DFT results

1. amorphous Ga2O3, O atom (neighbours Ga at 1.79 Å (which has 4 O), Ga at 1.86 Å (3 O), Ga at 1.89 Å (4 O); 2.98 Å from the defect) at an O vacancy (charge +1; the missing O was bonded to 3 Ga; nearest metals Ga at 1.8 Å, Ga at 2.1 Å, Ga at 3.0 Å, Ga at 3.2 Å and Ga at 3.3 Å): LAK on r2SCAN geometries (remark: not checked against measurements; a learned potential made the glass; this form is never the stable one in HSE06) isotropic ¹⁷O hyperfine coupling -44.3 MHz, principal ¹⁷O hyperfine value (smallest in size) -36.2 MHz, principal ¹⁷O hyperfine value (middle in size) -36.6 MHz, principal ¹⁷O hyperfine value (largest in size) -59.9 MHz
2. amorphous Ga-Zn oxide (Ga:Zn = 5:1), O atom (neighbours Ga at 1.84 Å (which has 4 O), Ga at 1.86 Å (3 O), Ga at 1.94 Å (5 O); 3.21 Å from the defect) at an O vacancy holding one H (charge 0; as H on metal; the missing O was bonded to 3 Ga; nearest metals Ga at 1.6 Å, Ga at 1.8 Å, Ga at 2.0 Å, Ga at 3.5 Å and Ga at 3.5 Å): r²SCAN (remark: not checked against measurements; a learned potential made the glass; the structure isn't a minimum in HSE06; this form is never the stable one in HSE06) isotropic ¹⁷O hyperfine coupling -39.6 MHz, principal ¹⁷O hyperfine value (smallest in size) -26.2 MHz, principal ¹⁷O hyperfine value (middle in size) -26.3 MHz, principal ¹⁷O hyperfine value (largest in size) -66.4 MHz
3. In-Ga-O in the amorphous phase (In:Ga at. ratio 1:2), O atom (neighbours Ga at 1.91 Å (which has 4 O), In at 2.18 Å (5 O), In at 2.27 Å (6 O), In at 2.42 Å (4 O); 3.4 Å from the defect) at an O vacancy (charge +1; the missing O was bonded to 1 In and 2 Ga; nearest metals In at 2.1 Å, Ga at 2.3 Å, Ga at 2.4 Å, In at 3.1 Å and Ga at 3.5 Å): LAK on r2SCAN geometries (remark: not checked against measurements; a learned potential made the glass; this form is never the stable one in HSE06) isotropic ¹⁷O hyperfine coupling -69.0 MHz, principal ¹⁷O hyperfine value (smallest in size) -59.2 MHz, principal ¹⁷O hyperfine value (middle in size) -59.3 MHz, principal ¹⁷O hyperfine value (largest in size) -88.4 MHz
4. In-Ga-O in the amorphous phase (In:Ga at. ratio 1:5), O atom (neighbours Ga at 1.86 Å (which has 4 O), Ga at 1.89 Å (5 O), Ga at 1.89 Å (4 O); H at 2.23 Å; 2.23 Å from the defect) at interstitial H (charge 0; as H on metal; nearest metals Ga at 2.1 Å, Ga at 2.1 Å, Ga at 2.6 Å, Ga at 3.0 Å and Ga at 3.1 Å): HSE06 on r2SCAN geometries (remark: a learned potential made the glass; this form is never the stable one in HSE06) isotropic ¹⁷O hyperfine coupling -31.0 MHz, principal ¹⁷O hyperfine value (smallest in size) -18.0 MHz, principal ¹⁷O hyperfine value (middle in size) -18.5 MHz, principal ¹⁷O hyperfine value (largest in size) -56.5 MHz
5. Ga-Zn-O in the amorphous phase (Ga:Zn at. ratio 1:1), O atom (neighbours Ga at 1.90 Å (which has 4 O), Ga at 1.91 Å (4 O), Ga at 1.94 Å (3 O); 5.8 Å from the defect) at an O vacancy holding one H (charge 0; as H on metal; the missing O was bonded to 1 Ga and 3 Zn; nearest metals Zn at 2.0 Å, Zn at 2.0 Å, Ga at 2.0 Å, Zn at 2.1 Å and Zn at 3.6 Å): LAK on r2SCAN geometries (remark: not checked against measurements; a learned potential made the glass; this form is never the stable one in HSE06) isotropic ¹⁷O hyperfine coupling -75.4 MHz, principal ¹⁷O hyperfine value (smallest in size) -67.7 MHz, principal ¹⁷O hyperfine value (middle in size) -67.8 MHz, principal ¹⁷O hyperfine value (largest in size) -90.7 MHz
6. amorphous phase of In-Ga-Zn-O with 1:3:6 cation stoichiometry, O atom (neighbours Ga at 1.78 Å (which has 3 O), Ga at 1.85 Å (4 O), Zn at 2.10 Å (5 O); 3.04 Å from the defect) at an O vacancy (charge +1; the missing O was bonded to 1 Ga and 3 Zn; nearest metals Ga at 1.8 Å, Zn at 1.9 Å, Zn at 2.1 Å, Zn at 2.6 Å and Ga at 3.1 Å): HSE06 on r2SCAN geometries (remark: not checked against measurements; a learned potential made the glass; this form is never the stable one in HSE06) isotropic ¹⁷O hyperfine coupling -24.5 MHz, principal ¹⁷O hyperfine value (smallest in size) -14.5 MHz, principal ¹⁷O hyperfine value (middle in size) -15.0 MHz, principal ¹⁷O hyperfine value (largest in size) -44.0 MHz
7. amorphous In-Ga-Zn oxide (In:Ga:Zn = 1:3:2), O atom (neighbours Ga at 1.85 Å (which has 3 O), Zn at 2.01 Å (4 O), In at 2.05 Å (4 O); 2.82 Å from the defect) at an O vacancy holding one H (charge 0; as H on metal; the missing O was bonded to 2 Ga and 1 Zn; nearest metals Ga at 1.7 Å, Zn at 2.0 Å, Ga at 2.8 Å, Ga at 3.3 Å and Ga at 3.3 Å): r²SCAN (remark: not checked against measurements; a learned potential made the glass; it may ionize in a larger cell; this form is never the stable one in HSE06) isotropic ¹⁷O hyperfine coupling -68.0 MHz, principal ¹⁷O hyperfine value (smallest in size) -46.0 MHz, principal ¹⁷O hyperfine value (middle in size) -47.0 MHz, principal ¹⁷O hyperfine value (largest in size) -111 MHz
8. low-density a-InGaZnO4 (ρ = 5.24 g/cm³), O atom (neighbours Ga at 1.82 Å (which has 3 O), Ga at 1.87 Å (4 O), Zn at 1.93 Å (4 O); 2.93 Å from the defect) at an O vacancy (charge +1; the missing O was bonded to 2 In and 1 Ga; nearest metals In at 2.4 Å, In at 2.5 Å, Ga at 3.1 Å, Ga at 3.1 Å and In at 3.5 Å): LAK on r2SCAN geometries (remark: not checked against measurements; a learned potential made the glass; this form is never the stable one in HSE06) isotropic ¹⁷O hyperfine coupling -42.9 MHz, principal ¹⁷O hyperfine value (smallest in size) -31.4 MHz, principal ¹⁷O hyperfine value (middle in size) -31.9 MHz, principal ¹⁷O hyperfine value (largest in size) -65.4 MHz
9. amorphous phase of In-Ga-Zn-O with 3:1:1 cation stoichiometry, O atom (neighbours Ga at 1.94 Å (which has 5 O), Zn at 1.99 Å (4 O), Zn at 2.11 Å (5 O), In at 2.13 Å (4 O); 3.24 Å from the defect) at an O vacancy (charge +1; the missing O was bonded to 3 In; nearest metals In at 1.9 Å, In at 2.1 Å, In at 2.7 Å, Zn at 3.2 Å and In at 3.6 Å): HSE06 on r2SCAN geometries (remark: not checked against measurements; a learned potential made the glass; this form is never the stable one in HSE06) isotropic ¹⁷O hyperfine coupling -26.8 MHz, principal ¹⁷O hyperfine value (smallest in size) -12.8 MHz, principal ¹⁷O hyperfine value (middle in size) -13.0 MHz, principal ¹⁷O hyperfine value (largest in size) -54.7 MHz
10. amorphous phase of In-Ga-Zn-O with 1:4:1 cation stoichiometry, O atom (neighbours Ga at 1.86 Å (which has 5 O), Ga at 1.88 Å (3 O), In at 2.08 Å (5 O); 3.38 Å from the defect) at an O vacancy holding one H (charge 0; as H on metal; the missing O was bonded to 1 In, 1 Ga and 1 Zn; nearest metals Ga at 1.7 Å, In at 1.8 Å, Zn at 2.1 Å, Ga at 3.5 Å and Zn at 3.6 Å): r²SCAN (remark: not checked against measurements; a learned potential made the glass; it may ionize in a larger cell; this form is never the stable one in HSE06) isotropic ¹⁷O hyperfine coupling -43.4 MHz, principal ¹⁷O hyperfine value (smallest in size) -35.5 MHz, principal ¹⁷O hyperfine value (middle in size) -35.7 MHz, principal ¹⁷O hyperfine value (largest in size) -58.9 MHz
11. In-Zn-O in the amorphous phase (In:Zn at. ratio 1:2), O atom (neighbours Zn at 2.03 Å (which has 5 O), In at 2.15 Å (6 O), Zn at 2.17 Å (5 O), In at 2.20 Å (5 O); 2.46 Å from the defect) at interstitial H (charge 0; as H on metal; nearest metals Zn at 2.2 Å, In at 2.5 Å, In at 2.6 Å, In at 2.9 Å and Zn at 3.0 Å): HSE06 on r2SCAN geometries (remark: a learned potential made the glass; the structure isn't a minimum in HSE06; this form is never the stable one in HSE06) isotropic ¹⁷O hyperfine coupling -13.6 MHz, principal ¹⁷O hyperfine value (smallest in size) -0.3 MHz, principal ¹⁷O hyperfine value (middle in size) -0.4 MHz, principal ¹⁷O hyperfine value (largest in size) -40.1 MHz
12. In-Zn-O in the amorphous phase (In:Zn at. ratio 1:3), O atom (neighbours Zn at 1.91 Å (which has 4 O), Zn at 1.95 Å (4 O), Zn at 1.96 Å (5 O), Zn at 2.02 Å (4 O); H at 2.14 Å; 2.14 Å from the defect) at interstitial H (charge 0; as H on metal; nearest metals Zn at 1.7 Å, Zn at 2.0 Å, Zn at 2.2 Å, Zn at 2.7 Å and Zn at 2.8 Å): LAK on r2SCAN geometries (remark: a learned potential made the glass; the structure isn't a minimum in HSE06; this form is never the stable one in HSE06) isotropic ¹⁷O hyperfine coupling -48.8 MHz, principal ¹⁷O hyperfine value (smallest in size) -34.3 MHz, principal ¹⁷O hyperfine value (middle in size) -34.5 MHz, principal ¹⁷O hyperfine value (largest in size) -77.4 MHz